First-principles data

| crystal | symmetry | system | theory | remark | maximum zone-center phonon frequency (no LO-TO splitting) [cm⁻¹] |
|---|---|---|---|---|---|
| Sc2Ni2Ge | #71 | biaxial ε∥ = +3%, (010) plane | PET-OMAD-S (machine-learned potential) | without LO-TO splitting | 269 |